First-principles data

- rhombohedral RbKPb2I6 (R3), neutral H_i defect, 30-atom supercell, referenced to the pure elements: r2SCAN+rVV10 formation enthalpy 2.45 eV
- ZnWO4 (P2/c), B substituting for Zn, 1 in 4: DFT (PBEsol) M_tot per cell 1 μB, max. atomic spin moment ms 0.396 μB
- orthorhombic Co3IrAl2Ga2 (Pmmm): PET-OMat-S (machine-learned potential) modulus of rigidity (Hill average) 77.48 GPa, aggregate Young's modulus Y (VRH) 203.8 GPa, max. Γ phonon freq. (computed cell) 364.0 cm⁻¹, ΔE_mix vs. Pmmm Co3IrAl4 and Pmmm Co3IrGa4 3.982 meV/atom, Hill-averaged Poisson ratio 0.315, polycrystalline P-wave velocity 5.526 km/s
- triclinic Sn2GeTe4 (P-1), neutral V_Te defect (5-fold site), 35-atom supercell, referenced to the pure elements: PET-OMat-S (machine-learned potential) formation enthalpy 0.46 eV